DFT results

## W (Im-3m, #229), (112) coherent twin boundary
RPBE on r2SCAN geometries results
remark: not checked against measurements
fault energy per unit area: 704 mJ/m²

## amorphous SiO2 with 4.1 OH per nm², reaction O-H* + Hf(MeCp)2Me(OMe) → O-Hf(MeCp)2Me* + MeOH (Hf(MeCp)2Me(OMe) = methoxo(methyl)bis(methylcyclopentadienyl)hafnium) at a full inhibitor layer of acetic acid (bound by AcOH + OH* → C2H3O2* + H2O; 3.4 per nm²), 1.45 nm² cell
ωB97M-V//r2SCAN+rVV10 results
remark: not checked against measurements; a spectator ligand has slipped on or left its metal; from a constrained structure, not a true saddle; one patch of a glass that a learned potential made; the slab has a lower form
saddle-point energy relative to the isolated reactants: 1.09 eV
activation barrier from the adsorbed state: 2.07 eV
transition-state energy difference between the inhibited and uninhibited surfaces (inhibited − uninhibited, each at its best site): 2.01 eV

## substitutional B at the Ru site 4.2 Å below the Al/Ru-terminated RuAl(110) surface, relaxed B position: off-site
BEEF-vdW on rescaled rev-vdW-DF2 geometries results
remark: the same calculation in rev-vdW-DF2 missed its lab check on pure metals
substitution energy of B for Ru (B referenced to gas-phase BH3 minus 3/2 H2, Ru to solid Ru): 1.43 eV

## adsorbate-free Co(0001), C atom (in CO; bonded to O, and to 3 Co of the surface) of the adsorbed product of the step Ru(dmbd)(CO)3 → Ru(dmbd)(CO)2* + CO* (dmbd = 2,3-dimethylbutadiene), surface concentration Γ = 1.19 nm⁻²
r2SCAN ΔSCF on r2SCAN+rVV10 geometries results
remark: not checked against measurements; the product may have lower forms
shift in carbon 1s binding energy, after adding the work function of the surface without adsorbates, from that of carbon bonded to oxygen and ruthenium in Ru(dmbd)(CO)3 vapor: -2.80 eV
initial-state part of the C 1s shift (relative to C bonded to O and Ru in gaseous Ru(dmbd)(CO)3, after adding the adsorbate-free surface's work function): 0.23 eV
final-state (screening) part of the C 1s shift (relative to C bonded to O and Ru in gaseous Ru(dmbd)(CO)3, after adding the adsorbate-free surface's work function): -3.03 eV

## α-Al2O3 (R-3c, #167), interstitial carbon, N↑ − N↓ equivalent to 0 μB at q = +2 and 1 μB at q = +1, higher-lying local minimum at q = +2
DFT (r2SCAN) results
remark: the same atoms are lower as another defect; one charge is never the lowest (negative U); such values missed their lab check
Franck–Condon shift dFC in charge state +2, from the geometry of charge state +1: 1.77 eV
HR factor, q = +2, starting at the q = +1 geometry: 24
ħω_eff, charge state q = +2, along the +2/+1 configuration coordinate: 69 meV
ħω_eff, charge state q = +1, along the +2/+1 configuration coordinate: 58 meV
emission linewidth at 0 K for hole capture by the +1 charge state: 0.59 eV

## Ne + Se system (two neutral atoms in free space), lowest electronic state found, head-on collision, vs. center-of-mass energy
scalar-relativistic CCSD(T) results
remark: not checked against measurements
internuclear separation at closest approach for E = 1 eV: 2.156 Å
internuclear separation at closest approach for E = 3 eV: 1.747 Å
internuclear separation at closest approach for E = 10 eV: 1.372 Å
internuclear separation at closest approach for E = 30 eV: 1.115 Å
internuclear separation at closest approach for E = 100 eV: 0.870 Å
internuclear separation at closest approach for E = 300 eV: 0.660 Å

## Si(100)-(2×1) with Cl-saturated dimers (1 Cl on each dimer Si), one impact of a neutral 50 eV Ar atom, incident at 75° from the normal, on a line that passes 1.52 Å from Cl 1.9 Å above the top and 0.90 Å from Cl 1.9 Å above the top, slab at 0 K, at the moment of the greatest force on the projectile
DFT (r2SCAN) results
remark: not checked against measurements; one trajectory, not a mean
E_pot relative to the resting slab plus the isolated projectile: 6.02 eV

## a-C:H network whose H atomic fraction is 36% (represented by C96H54), reaction C=C + H2O → C(OH)-CH of one molecule with one C=C bond, at one 1.34 Å bond picked for a low transition state, with the attacked C bonded to 3 C, and the double bond's other C to 1 H and 2 C at angles of 116° and 128° to the bond
r2SCAN on r2SCAN+rVV10 geometries results
remark: not checked against measurements; the glass is a bond-switching model
pre-reactive complex energy relative to the separated reactants (free molecule and empty glass): -0.17 eV